DFT results

Calculations on an In atom (with a share of the trapped electrons; neighbours O at 2.14, 2.15, 2.29 and 2.31 Å; nearest metal In at 2.80 Å; 5.02 Å from the defect) at interstitial H (charge -1; as a hydroxyl; nearest metals Ga at 2.4 Å, In at 2.6 Å, Zn at 2.9 Å, Ga at 3.1 Å and Ga at 3.3 Å) in amorphous In-Ga-Zn-O (In:Ga:Zn = 1:1:2) with LAK on r2SCAN geometries (remark: such values missed their lab check, which had only other elements; a learned potential made the glass; metals trap two of the electrons, and in HSE06 such forms are almost never as stable as charge +1; includes a lasting rearrangement of the glass) yield a C_Q (e²qQ/h) of ¹¹⁵In of 325 MHz and a ηQ of 0.31.

Calculations on an In atom (bonded to 5 O; to 6 O without the defect; 2.47 Å from the defect) at an O vacancy (charge +2; the missing O was bonded to 2 In and 1 Ga; nearest metals In at 2.5 Å, Ga at 3.0 Å, In at 3.0 Å, Zn at 3.1 Å and In at 3.3 Å) in amorphous InGaZnO4 of low density (5.53 g/cm³) with HSE06 on r2SCAN geometries (remark: such values missed their lab check, which had only other elements; a learned potential made the glass) yield a C_Q (e²qQ/h) of ¹¹⁵In of 257 MHz.